Relaxed structures from a DFT study of these cases:
- a (110) superlattice of perovskite BaTiO3 and BaZrO3; 1 and 1 cation planes in turn, stress-free
- perovskite BaZrO3; stress-free

They can include metastable forms, forms that only their symmetry keeps from distorting, and reference structures, such as a clean host or a free molecule. Many lattices were held, and may come from another functional. Learned potentials proposed many of the starting structures, and made any amorphous part.

A crystal, started in the perovskite structure (Ba2TiZrO6), loosely relaxed in PBEsol with the lattice free:
{"group": "P4/nmm", "origin": 2, "cell": {"a": 8.109, "c": 4.163}, "sites": [["Ba", "4e", 0, 0, 0.5], ["O", "2b", 0.25, 0.75, 0.5], ["O", "2c", 0.25, 0.25, 0.4696], ["O", "8i", 0.0081, 0.25, 0.9895], ["Ti", "2c", 0.25, 0.25, 0.0352], ["Zr", "2a", 0.25, 0.75, 0]]}

A crystal, started in the perovskite structure (Ba2TiZrO6), relaxed in PBEsol with the lattice free:
{"group": "P4mm", "cell": {"a": 5.731, "c": 4.169}, "sites": [["Ba", "2c", 0, 0.5, 0.0154], ["O", "1a", 0, 0, 0.9754], ["O", "1b", 0.5, 0.5, 0.0002], ["O", "4d", 0.2419, 0.2419, 0.4933], ["Ti", "1a", 0, 0, 0.5428], ["Zr", "1b", 0.5, 0.5, 0.5049]]}

A crystal, started in the perovskite structure (Ba2TiZrO6), relaxed in r2SCAN+rVV10 with the lattice free:
{"group": "P4mm", "cell": {"a": 5.751, "c": 4.181}, "sites": [["Ba", "2c", 0, 0.5, 0.0134], ["O", "1a", 0, 0, 0.9743], ["O", "1b", 0.5, 0.5, 0.0003], ["O", "4d", 0.2418, 0.2418, 0.4947], ["Ti", "1a", 0, 0, 0.5427], ["Zr", "1b", 0.5, 0.5, 0.5044]]}

A crystal, started in the perovskite structure (Ba2TiZrO6), relaxed in LDA with the lattice free:
{"group": "P4mm", "cell": {"a": 5.687, "c": 4.127}, "sites": [["Ba", "2c", 0, 0.5, 0.0145], ["O", "1a", 0, 0, 0.9784], ["O", "1b", 0.5, 0.5, 0.0006], ["O", "4d", 0.2416, 0.2416, 0.4934], ["Ti", "1a", 0, 0, 0.541], ["Zr", "1b", 0.5, 0.5, 0.5047]]}
